Calculated properties

With r2SCAN, we obtain for La2Pt3Au4 in Fmmm a quadrupole coupling size (Au) of 296 MHz and a highest NQR line (Au) of 164 MHz.

With r2SCAN, we obtain for RuIrO4 (ruthenium iridium oxide) in Cmmm, orthorhombic a quadrupole coupling size (Ir) of 276 MHz and a highest NQR line (Ir) of 152 MHz.

With r2SCAN, we obtain for Cs3RbOs2O8 (cesium rubidium osmium oxide) in P-3m1, trigonal a quadrupole coupling size (Os) of 43.3 MHz and a highest NQR line (Os) of 21.7 MHz.

With r2SCAN, we obtain for BaAu in Pnma a quadrupole coupling size (Au) of 151 MHz and a highest NQR line (Au) of 82.7 MHz.

With r2SCAN, we obtain for the Sr-Zn compound SrZn in Cmcm, orthorhombic a quadrupole coupling size (Zn) of 10.0 MHz and a highest NQR line (Zn) of 2.90 MHz.

Calculations on the Ca-Au-Al compound Ca2Au2Al in C2/c, monoclinic with r2SCAN yield a quadrupole coupling size (Au) of 354 MHz and a highest NQR line (Au) of 177 MHz.

With r²SCAN+U, we obtain for RaFeOsO6 (radium iron osmium oxide) in P312, trigonal a quadrupole coupling size (Os) of 1057 MHz and a highest NQR line (Os) of 528 MHz.

With r2SCAN, we obtain for the Zr-Au-Ga compound Zr2AuGa2 in P4/mbm, tetragonal a quadrupole coupling size (Au) of 83.3 MHz and a highest NQR line (Au) of 41.6 MHz.

Calculations on VMoRhIr in Pmmm with r2SCAN yield a quadrupole coupling size (Ir) of 75.8 MHz and a highest NQR line (Ir) of 39.4 MHz.

With r2SCAN, we obtain for KNa3Au2As2 (potassium sodium gold arsenide) in Pm, monoclinic a quadrupole coupling size (Au) of 622 MHz and a highest NQR line (Au) of 321 MHz.

With r2SCAN, we obtain for the V-Mo-Au compound V2MoAu in P4/nmm, tetragonal a quadrupole coupling size (Au) of 149 MHz and a highest NQR line (Au) of 74.3 MHz.

Calculations on the Nb-Ir-Ga compound Nb2IrGa in Pmmm, orthorhombic with r2SCAN yield a quadrupole coupling size (Ir) of 287 MHz and a highest NQR line (Ir) of 145 MHz.

Calculations on CaCoIrB2 in I-4m2 with r2SCAN yield a quadrupole coupling size (Co) of 1.52 MHz, a highest NQR line (Co) of 0.327 MHz, a field gradient Vzz (Ir) of 35.0 ×10²¹ V/m², a field gradient's asymmetry (Ir) of 0.00, a quadrupole coupling size (Ir) of 690 MHz and a highest NQR line (Ir) of 345 MHz.

With r2SCAN, we obtain for the Ba-Ir-Ga compound Ba2Ir2Ga in C2/c, monoclinic a quadrupole coupling size (Ir) of 459 MHz and a highest NQR line (Ir) of 241 MHz.

With r2SCAN, we obtain for the Ca-Ir-Sn compound CaIr3Sn7 in R-3c, rhombohedral a quadrupole coupling size (Ir) of 165 MHz and a highest NQR line (Ir) of 89.5 MHz.

With r2SCAN, we obtain for the La-Au-Al compound LaAu2Al in R-3m, rhombohedral a quadrupole coupling size (Au) of 156 MHz and a highest NQR line (Au) of 78.1 MHz.

Calculations on Ge2IrTe2Se2 in C2/m, monoclinic with r²SCAN+rVV10 yield a quadrupole coupling size (Ir) of 175 MHz and a highest NQR line (Ir) of 88.9 MHz.

Calculations on Cs2RbMgF6 (cesium rubidium magnesium fluoride) in Fm-3m, cubic with r2SCAN yield a quadrupole coupling size (Rb) of 0.603 MHz, a highest NQR line (Rb) of 0.301 MHz, a field gradient Vzz (Mg) of 0.032 ×10²¹ V/m², a field gradient's asymmetry (Mg) of 0.00, a quadrupole coupling size (Mg) of 0.152 MHz and a highest NQR line (Mg) of 0.046 MHz.

Calculations on Ca5CuAu2 in Pbam with r2SCAN yield a quadrupole coupling size (Au) of 47.7 MHz and a highest NQR line (Au) of 25.4 MHz.

With r2SCAN, we obtain for Hf6IrBi2 in P-62m a quadrupole coupling size (Bi) of 52.5 MHz and a highest NQR line (Bi) of 8.74 MHz.

With r²SCAN+rVV10, we obtain for the Sr-Ni-Cu compound Sr8NiCu2 in C2/m, monoclinic a quadrupole coupling size (Cu) of 12.2 MHz and a highest NQR line (Cu) of 6.93 MHz.

Calculations on Mg2AuGe (magnesium gold germanide) in Pmmn, orthorhombic with r2SCAN yield a quadrupole coupling size (Au) of 11.0 MHz and a highest NQR line (Au) of 5.53 MHz.

Calculations on the Mg-Rh-Ir compound MgRh3Ir2 in C2/m, monoclinic with r2SCAN yield a quadrupole coupling size (Ir) of 78.2 MHz and a highest NQR line (Ir) of 43.3 MHz.

With r2SCAN, we obtain for RbHgHF6 in P-1, triclinic a quadrupole coupling size (Hg) of 124 MHz, a highest NQR line (Hg) of 62.9 MHz, a field gradient Vzz (H) of 0.63 ×10²¹ V/m² and a highest NQR line (H) of 0.033 MHz.